formula & symmetry & functional & result \\
\hline
Mg5Se3S2 & No. 71 & r²SCAN+rVV10 & mean atomic volume 19.1 Å³/atom \\
Fe8Zn3CaO16 & No. 5 & HSE & formation enthalpy -1.79 eV/atom \\